Simulation summary

adsorbate-free W(110), surface W atom (bonded to 10 W, and to Al of the adsorbate; level with the adsorbate-free surface's top heavy atom) beside intact adsorbed AlMe2Cl, 0.88 nm⁻² coverage by r2SCAN on r2SCAN+rVV10 geometries (remark: at best metastable, as a reacted form is lower) → ground-state q_Bader(W) -0.44 e, Bader charge of W with the core hole (hole charge included) -1.04 e
AlAs (aluminum arsenide) (No. 216), fully relaxed (111)[-1-12] shear deformation by DFT (r2SCAN) (remark: past the first instability in r2SCAN) → strain normal to the shear plane at 31.5% shear strain 3.3 %, strain normal to the shear plane at 35% shear strain 3.6 %
protonolysis reaction MoOCl4(g) + PH3(g) → MoO(PH2)Cl3(g) + HCl(g) by PBE0-D3(BJ)//ωB97X-D3(BJ) (remark: the same calculation in ωB97M-V missed its lab check on activation energies) → Δ‡H at 298 K (singlet PES, referenced to separated reactants) 41.7 kJ mol⁻¹
cubic zinc blende Zn0.67Mg0.33O with Se replacing 4.17% of the anions, stress-free, Zn32Mg16O46Se2 SQS supercell, one configuration by DFT (PBEsol) (remark: not checked against measurements) → energy above the wurtzite phase 20.5 meV per formula unit
gas-phase ligand exchange Ni(dmap)2 + Si2H6 → NiH(dmap) + CH3N(CH3)CH2CH(CH3)OSiH2SiH3, dmap: 1-dimethylamino-2-propoxide by transition-state theory with Eckart tunneling on ωB97M-V//ωB97X-D3(BJ) (remark: not checked against measurements; needs a change of spin, so may be far slower; a path in another spin may be far faster) → log10 of the fraction of collisions that react via the triplet pathway at 100 °C in the high-pressure limit -7.9, log10 of the fraction of collisions that react via the triplet pathway at 200 °C in the high-pressure limit -6.3, log10 of the fraction of collisions that react via the triplet pathway at 300 °C in the high-pressure limit -6.1, log10 of the fraction of collisions that react via the triplet pathway at 400 °C in the high-pressure limit -6.0
H-transfer step from adsorbed CH3CH2CH3 to the Rh(100) surface, CH3CH2CH3* → CH3CH2CH2* + H* by rev-vdW-DF2 (remark: this method missed its lab check) → activation energy (Ea) relative to the adsorbed reactant state 0.45 eV, apparent activation energy relative to the gas-phase reactant 0.02 eV
polar o-phase (Pca21) Hf0.5Zr0.5O2 (001) film with 8 layers of metal ions and vacuum on both sides, c as the polar axis, Hf and Zr alternating plane by plane, 1 by 2 supercell of area 53 Å² with 1 O²⁻ shifted to its positive face from its negative face by r2SCAN on r2SCAN+rVV10 geometries (remark: not checked against measurements; rough, as the bare film leaves this phase) → ΔE per added surface charge pair vs. the bare slab (ΔE < 0 is favorable) 3.153 eV
formation of Ti(CH3)Cl2* and SiCl* from Ti(CH3)Cl3* and Si* on the Si/Ti-terminated Ti5Si3 (0001) facet by r2SCAN+rVV10//rev-vdW-DF2 (remark: the same calculation in rev-vdW-DF2 missed its lab check; run without spin, with rev-vdW-DF2's change with spin added; the program warned about an electronic state; the barrier may be too low, as DFT didn't follow the whole path) → reaction barrier referenced to the separately adsorbed reactants 0.98 eV
the reaction O3* → O2* + O* on Ir(111) precovered with 7.8 CO per nm², 1.03 nm² cell by r2SCAN+rVV10//rev-vdW-DF2 (remark: the same calculation in rev-vdW-DF2 missed its lab check on clean surfaces' barriers; the layer rearranges into a higher form than its reference, and a lower one may exist; no saddle, as the path falls straight to the products; the top lies below the separated reactants or products) → E_max(proposed path) − E(separately adsorbed products) 2.08 eV, peak energy of the proposed reaction pathway with respect to the gaseous reactant -2.85 eV
the reaction SiHCl3* → SiHCl2* + Cl* on Ru/Si-terminated CsCl-type RuSi(110) precovered with 2.1 tmm per nm², 0.97 nm² cell, tmm: trimethylenemethane by optB88-vdW//rev-vdW-DF2 (remark: the same calculation in rev-vdW-DF2 missed its lab check on clean surfaces' barriers; it may split as it lands) → activation energy (Ea) relative to the adsorbed reactant state 0.70 eV
monoclinic ZrO2 (P21/c), Ir on Zr's site, charge +2, spin 3/2, about C1 symmetry, nucleus: Zr with 7 O at 2.03 to 2.42 Å, 3.4 Å from the atom with the most spin by DD-PBE0 on HSE06 geometries (remark: not checked against measurements) → CQ(⁹¹Zr) -33.5 MHz
Ni (nickel) (No. 225), A-type step on the (111) surface, stepped (557) face without reconstruction, monolayer steps, 12.0 Å terrace width, 7-coordinate Ni atom counting bonds up to 2.94 Å by DFT (PBEsol) → outward displacement from the bulk position normal to the vicinal surface -0.11 angstrom, average bond length change relative to bulk -1.8 %, mean energy of the filled d states (EF set to zero) -1.67 eV, on-site magnetic moment m 0.73 μ_B
cubic SrTiO3 (Pm-3m), interstitial Ag by DD-RSH-CAM (remark: a lower state may be missing; this method missed its lab check on levels) → zero-phonon transition energy for electron capture by the q = +2 defect 2.16 eV, Franck–Condon shift for electron capture at charge +2 1.33 eV, mean energy of the phonons coupled to electron capture by a center of charge +2 75 meV, Huang–Rhys factor (lower bound) for electron capture in the +2 charge state 17.8, classical barrier height Eb for radiationless electron capture at defect charge +2 0.13 eV, free-to-bound emission peak (radiative electron capture, initial q = +2) 0.83 eV
the gas-phase dissociative electron attachment e⁻ + P(SiMe3)Cl2 → P(SiMe3)Cl + Cl⁻ by B2GP-PLYP-D3(BJ)//ωB97X-D3(BJ) (remark: not checked against measurements) → thermochemical onset at 0 K -0.20 eV
clean Y2O3(111) surface of the bixbyite phase, ligand transfer O* + SiF4 → O-SiF3* + F*, which hands F to a top Y atom (originally bonded to 5 O), in-plane supercell area: 1.94 nm2 by r2SCAN+rVV10 (remark: not checked against measurements; the barrier may be largely the molecule's release from another site; the ligand ends on another atom) → energy barrier from the adsorbed state 0.32 eV, TS energy relative to separated reactants -2.14 eV, reverse activation energy 0.73 eV
polar orthorhombic (Pca21) Hf0.5Zr0.5O2 with Ba on 3.12% of the cation sites and compensating vacancies on 1.56% of the O sites, (001) film at +2% biaxial strain, one quasi-random Zr16Hf15BaO63 cell, uniform polarization reversal with oxygen crossing the cation planes, through Pbcm by DFT (PBEsol) (remark: the same calculation in r2SCAN+rVV10 missed its lab check; real films switch at far lower fields) → Ec,int from the path's maximum slope, forward direction 15.9 MV/cm, intrinsic coercive field from the maximum slope of the switching path, backward 15.8 MV/cm